First-principles data

With HSE, we obtain for FeCu2Ga (space group P4/mmm) (on the lattice of FeNi2Ga) a calculated band-gap energy of 0.00 eV.